| Formula | Symmetry | Method | Heat of formation [eV atom⁻¹] |
|---|---|---|---|
| Sc$_{3}$InSe$_{4}$ | C2/m | r2SCAN+rVV10 | -1.59 |
| Nb$_{3}$As$_{4}$ | Cm | r2SCAN+rVV10 | -0.73 |